At the PBE level, the neutral H interstitial (H_i) in C4TaZr3 (R-3m, no. 166) (32-atom host supercell) shows a near-Fermi-level density of states (DOS, window half-width ≈ 0.4 eV) of 0.231 states/eV per atom.